At the r²SCAN+rVV10//rev-vdW-DF2 level, the reaction CH2NCH2* → CH2NCH* + H* on Si-terminated tetragonal MoSi2(112) (remark: not checked against measurements) shows a reaction energy (each species adsorbed separately) of 0.27 eV. According to r²SCAN+rVV10, the reaction [C8H17O3P]H* + RuO4 → [C8H17O3P]ORuO2(OH)* at a full inhibitor layer of octylphosphonic acid (bound by OctPO3H2 + NH2* → PC8H18O3* + NH3; 4.3 per nm²) on amorphous Si3N4 with 4.3 NH2 and 4.3 NH per nm² (1.16 nm² cell) (remark: one patch of a glass that a learned potential made; the slab has a lower form) has a Bader charge of the reacting C atom at the transition state of -0.07 e and a Bader charge of the reacting H atom at the transition state of 0.40 e.